Compound; Space group; Method; Median energy of the optical transitions [eV]
BaCaGeS4; P21/m; r²SCAN; 6.751